## MgCdZn2Se4 [I-4m2]
DFT (PBEsol) results
V/N: 19.9 Å³ per atom